DFT results

N diffusion toward the bulk at the W(110) surface, N_ads → N_sub for the weakest-bound of 6 adatoms per cell (10.5 atoms nm⁻²), minimum-energy sites, subsurface site taken within the first 2.15 Å, coadsorbates staying on the surface / rev-vdW-DF2 + harmonic transition-state theory (remark: not checked against measurements; the saddle leads to a state with another adatom moved) / log10 of the rate coefficient in 1/s at 200 °C: -5.4 / log10 of the rate coefficient in 1/s at 300 °C: -2.2 / log10 of the rate coefficient in 1/s at 400 °C: 0.0